Calculated properties

CuAgPt [I4mm, no. 107] was studied in HISS+SOC, where its calculated bandgap energy equals 0.00 eV.

Within DFT-HSE06, Pb3Ge3S2Se2Te2 [Cm, no. 8] is found to have a calculated lowest direct band-gap energy E_dir of 1.369 eV and a directional harmonic mean hole mass ⟨1/mh*⟩⁻¹ of 0.294 m₀.

AuCsS [Cmcm, no. 63] was studied in DFT-PBEsol, where its average volume per atom equals 32.5 Å^3/atom.

Al2Ba2Se5 [P-3m1, no. 164] was studied in SCAN (remark: doubtful: it includes the strain energy of another functional's geometry), where its E_form equals -1.44 eV per atom.

Within PET-MAD-S 1.6 (machine-learned potential), LiAu [I41/amd, no. 141] is found to have an average volume per atom of 15.5 Å^3/atom.

NiCo2Mo3 [P-6m2, no. 187] was studied in PBEsol+DMFT, where its maximum long-time d-shell magnetic moment in the paramagnetic phase equals 0.365 μ_B, its largest instantaneous d-electron local moment equals 1.770 μ_B and its m*/m_band equals 1.497.

CuAg4Si [P4/mmm, no. 123] was studied in DFT-r2SCAN, where its phonon-limited basal-plane resistivity at 300 K equals 10.13 uOhm cm, its e-ph resistivity at 300 K (I ∥ c) equals 12.20 uOhm cm, its electron-phonon interaction constant lambda equals 0.372 and its electronic mean free path at T = 300 K equals 11.60 nm.

PbSr4S5 [I4/mmm, no. 139] was studied in PET-OMAD-S (machine-learned potential), where its compression modulus equals 52 GPa.

InCuNiHf [F-43m, no. 216] (-3% (001) biaxial strain) was studied in HISS+SOC, where its density of states N(E) averaged over approximately EF ± 0.2 eV equals 0.275 states/eV per atom, its Fermi-surface average of vF equals 5.835 10⁵ m/s, its energy relative to the unstrained structure equals 16.47 meV per atom and its mean in-plane normal stress in the tension-positive convention equals -5.415 GPa.

Within DFT-r2SCAN, ordered In0.5Ga0.25Al0.25P [I-4, no. 82] is found to have a lattice parameter a of 5.691 angstrom, a c lattice constant of 11.30 angstrom, a crystallographic density Dx of 4.085 g cm⁻³ and an average nearest-neighbor distance of 2.417 angstrom.

Within DFT-r2SCAN, PdTlRbF3Br [Pm, no. 6] (-1% (001) biaxial strain) is found to have a lattice parameter a of 6.337 angstrom, a b of 3.815 angstrom, a c lattice constant of 6.584 angstrom, a crystallographic density Dx of 5.728 g cm⁻³, an average nearest-neighbor distance of 2.276 angstrom and a distance from rubidium to the closest atom in its first coordination shell of 2.805 angstrom.

Within DFT-HSE06, Pt2AgCu5 [P4/mmm] is found to have a calculated bandgap energy of 0.00 eV.

Within DFT-PBEsol, AgPdNi3 [C2/c, no. 15] (remark: doubtful: it relaxed to a cell whose proportions differ from the given one's by over 8%) is found to have a density of states N(E) averaged over approximately EF ± 0.4 eV of 1.422 states/eV per atom, a spin polarization near the Fermi level of -58.02 %, a GH of 66.47 GPa, an E_Hill of 178.3 GPa, a frequency of the highest optical mode at Γ in the computed cell of 276.5 cm⁻¹ and a maximum site-projected spin moment of 0.693 μ_B.

AgScS2 [I-42d] was studied in DFT-PBEsol, where its calculated bandgap energy equals 1.62 eV.

ScSbS3 [R3c, no. 161] was studied in DFT (LDA), where its E_form equals -1.17 eV per atom.

In3Na [I4/mmm, no. 139] was studied in DFT-HSE06, where its density of states N(E) averaged over approximately EF ± 0.2 eV equals 0.419 states/eV per atom and its Fermi-surface average of vF equals 10.40 10⁵ m/s.

Within r²SCAN+rVV10, rock-salt PbSe (+0.5% (110) biaxial strain) (remark: without LO-TO splitting) is found to have a highest-frequency Γ mode without LO–TO splitting of 45 cm⁻¹. Experimentally, unstrained PbSe (NaCl type, Fm-3m) has a zone-centre TO phonon of 44 cm⁻¹ (77 K).

Tl2FBr [R-3m] was studied in DFT-PBEsol, where its E_form equals -1.24 eV per atom.

PbSn2GeSe8 [P2/m, no. 10] (strained +4.5% in shear between [100] and [010]) was studied in SCAN+rVV10, where its density of states N(E) averaged over approximately EF ± 0.4 eV equals 0.501 states/eV per atom.

Within DFT-PBEsol, TiTaSi2C4 [P3m1, no. 156] is found to have a lowest zone-centre optic mode frequency (negative when imaginary) of 71.32 cm⁻¹.

Within PET-OMAD-S (machine-learned potential), AlNaGe [F-43m, no. 216] is found to have a longitudinal sound velocity vl (polycrystalline) of 5.348 km/s, a transverse acoustic velocity vT in polycrystalline form of 2.984 km/s and a Debye temperature from elastic constants of 358.9 K.

Within DFT-HSE06, VFe4AlSi2 [R-3m] (-2.25% biaxial strain in the (10-10) plane) is found to have a calculated lowest direct band-gap energy E_dir of 1.656 eV, an energy relative to the unstrained structure of 21.23 meV per atom and a mean in-plane normal stress in the tension-positive convention of -14.91 GPa.

Within MACE-MPA-0 (machine-learned potential), Ba2SrCa [F-43m] is found to have an average volume per atom of 55.1 Å^3/atom.

Within DFT-HSE06, InSc2Y3N6 [P2/m, no. 10] is found to have a frequency of the highest optical mode at Γ in the computed cell of 646.3 cm⁻¹ and an enthalpy of mixing ΔH_mix from the P2/m end members Sc5InN6 and Y5InN6 of 61.84 meV per atom.

YScAu2Ge2 [P3m1] (+0.8% biaxial strain in the (0001) plane) was studied in DFT-HSE06, where its calculated bandgap energy equals 0.00 eV.

Hf3Sr3Sb2P4 [P-1, no. 2] (lattice parameters set to Ba3Hf3Sb2P4 values) was studied in DFT-PBEsol (remark: without LO-TO splitting), where its highest-frequency Γ mode without LO–TO splitting equals 294 cm⁻¹.

Na5BrI4 [I4/mmm] was studied in DFT-r2SCAN, where its lattice parameter a equals 4.512 angstrom, its c lattice constant equals 31.79 angstrom, its crystallographic density Dx equals 3.604 g cm⁻³ and its average nearest-neighbor distance equals 3.108 angstrom.

Within PET-OMAD-S (machine-learned potential), Cd2HfZn3 [P4/mmm] is found to have a lowest zone-centre optic mode frequency (negative when imaginary) of 59.36 cm⁻¹.

GaNb2Ti [P42/mmc, no. 131] was studied in DFT-PBEsol, where its average volume per atom equals 16.5 Å^3/atom.

Within DFT (LDA), TlLiS [P3m1, no. 156] (strained +3.38% in shear between [0001] and [1-100]) is found to have a calculated bandgap energy of 1.21 eV.

Within DFT-r2SCAN, Pt2Fe7 [P-31m] is found to have a density of states N(E) averaged over approximately EF ± 0.2 eV of 0.505 states/eV per atom, a spin polarization near the Fermi level of -43.50 % and a maximum site-projected spin moment of 3.051 μ_B.

Zn2Pt2Ba [I4/mmm, no. 139] (at 3 GPa) was studied in DFT-r2SCAN, where its lattice parameter a equals 4.308 angstrom, its c lattice constant equals 10.92 angstrom, its crystallographic density Dx equals 10.79 g cm⁻³, its average nearest-neighbor distance equals 2.714 angstrom, its distance from platinum to the closest atom in its first coordination shell equals 2.560 angstrom and its maximum distance from Pt to its first-shell neighbors equals 2.692 angstrom.